β-Ga$_2$O$_3$, Ga-site Ag, charge 0, spin 1, on the Ga site with 6 O at a mean 2.00 Å, about Cs symmetry, nucleus: Ga with 4 O at 1.83 to 1.86 Å, 3.36 Å from the atom with the most spin, mean of 2 alike | DD-PBE0 on HSE06 geometries (remark: the isotropic part lacks core polarization) | isotropic ⁶⁹Ga hyperfine coupling a -10.6 MHz | axial ⁶⁹Ga hyperfine coupling b (A∥ = a + 2b) 1.04 MHz